[DFT-HSE06] cubic C (space group Fd-3m), substitutional Ga impurity, energetically preferred configuration in each charge state (remark: a charge isn't stable at this strain): change in formation energy at +2% biaxial strain in the (001) plane in the most favourable orientation (charge +1, Fermi level at the valence band top) = -936 meV
[DFT-HSE06] zinc blende Si0.5Ge0.5 (space group F-43m), vacant Si site adjacent to B on the Si site, ordered alloy, ground-state structure in each charge state (remark: it may have changed its form; not checked against measurements): change in formation energy at +2% biaxial strain in the (001) plane in the most favourable orientation (charge 0) = 201 meV
[DFT-HSE06] BN (space group F-43m), vacancy of N, in its lowest form at each charge (remark: a charge isn't stable at this strain; not checked against measurements): change in formation energy at +2% biaxial strain in the (001) plane in the most favourable orientation (charge 0) = -83 meV
[DFT-HSE06] diamond cubic Si, substitutional N impurity adjacent to a substitutional B impurity, energetically preferred configuration in each charge state (remark: a charge isn't stable at this strain): change in formation energy at +2% biaxial strain in the (001) plane in the most favourable orientation (charge -1, Fermi level at the valence band top) = 268 meV
[DFT-HSE06] alpha-Ge, substitutional Co impurity, energetically preferred configuration in each charge state (remark: a charge isn't stable at this strain): change in formation energy at +2% biaxial strain in the (001) plane in the most favourable orientation (charge 0) = -72 meV
[DFT-HSE06] zinc blende GaAs (space group F-43m), Cu on the Ga site, energetically preferred configuration in each charge state (remark: a charge isn't stable at this strain): change in formation energy at +2% biaxial strain in the (001) plane in the most favourable orientation (charge 0) = -30 meV
[DFT-HSE06] bixbyite In2O3, Sc on the In site, energetically preferred configuration in each charge state (remark: the supercell may bias an open shell's anisotropy; it may have changed its form; not checked against measurements): change in formation energy at +2% biaxial strain in the (001) plane in the most favourable orientation (charge +1, Fermi level at the valence band top) = -36 meV